Simulation summary

r2SCAN predicts that a Ga atom (bonded to 4 O; 3.20 Å from the defect) at an O vacancy holding one H (charge +1; as H on metal; the missing O was bonded to 1 Ga and 2 Zn; nearest metals Ga at 1.7 Å, Zn at 2.2 Å, Zn at 2.3 Å, Ga at 3.2 Å and Ga at 3.4 Å) in amorphous InGaZnO4 (remark: not checked against measurements; a learned potential made the glass; without the cell's charged background, about 0.2 eV higher per unit of positive charge; with the core hole its sign may differ) has an initial-state ΔBE(Ga 1s) vs. the Ga mean in the defect-free film of 0.15 eV and an initial-state Ga 1s core-level shift (CLS) from the same atom's binding energy in the pristine structure of -0.09 eV.
r2SCAN predicts that a Ga atom (bonded to 5 O; 2.81 Å from the defect) at interstitial H (charge -1; as H on metal; nearest metals Ga at 1.6 Å, Ga at 1.9 Å, Ga at 2.8 Å, Ga at 2.9 Å and Ga at 2.9 Å) in a-Ga2O3 (remark: not checked against measurements; a learned potential made the glass; usually not the lowest form at this charge; without the cell's charged background, about 0.2 eV higher per unit of positive charge; with the core hole its sign may differ) has an initial-state ΔBE(Ga 1s) vs. the Ga mean in the defect-free film of 0.02 eV and an initial-state Ga 1s core-level shift (CLS) from the same atom's binding energy in the pristine structure of 0.04 eV.